DFT results

compound, space group, system, theory, remark, result
Al3PAs2, "Imm2, no. 44", -, LDA, -, ΔHf -0.51 eV/atom
Sn5SeTe4, "I4/mmm, no. 139", -, rev-vdW-DF2, -, elastic stiffness constant C44 15.91 GPa; Poisson's ratio (Voigt–Reuss–Hill average) 0.232; polycrystalline longitudinal sound velocity 3.609 km s⁻¹; isotropic aggregate VS 2.133 km s⁻¹; Debye temperature (elastic) 220.3 K
gamma-copper(I) bromide, "F-43m, no. 216", "(001) biaxial strain, ε = +2%", rev-vdW-DF2, -, lowest q = 0 optical phonon frequency ν_opt (minus sign if imaginary) 122.3 cm⁻¹
PtAu, P-6m2, "+2.25% biaxial strain in the (0001) plane, other dimensions held", r²SCAN, doubtful, average DOS within approximately ±0.2 eV of the Fermi level 0.507 states/eV per atom
2H-WSSe, -, -, GFN1-xTB (tight binding), -, volume per atom 17.8 Å^3/atom
B8N6PAs, "Pmm2, no. 25", -, PET-MAD-S 1.6+D3(BJ) (machine-learned potential), -, ΔHf -0.44 eV/atom
Fe3Co2Ni, "P4/mmm, no. 123", "(001) biaxial strain, ε = -3%", PET-OMat-S (machine-learned potential), -, volume per atom 11.4 Å^3/atom
In7P5As2, "Imm2, no. 44", "Imm2-ordered, unlike-pair fraction 43%", PET-OMat-S (machine-learned potential), -, energy measured from that of the Imm2 ordering with an unlike-pair fraction of 29% 0.332 meV/atom